First-principles data

compound & system & method & remark & activation energy of diffusion [eV] \\
\hline
an extra C atom in amorphous MoN & mean over cells, without zero-point energy & r²SCAN & not checked against measurements; a most stable site has a host atom moved to another place, and a lower one may have been missed; the glass itself settled at a saddle, which makes this unsure; leaves out a cell with no converged saddle; for H in metallic glasses such barriers are mostly above the measured ones; a learned potential made the glass & 3.18 \\